Calculated properties

tetragonal zirconium oxysulfide | HSE | calculated Eg^dir 1.66 eV | calculated Eg (with SOC) 1.61 eV
Na3Pm2TmSe6 [C2/m] | r2SCAN+rVV10 | ΔHf -1.97 eV/atom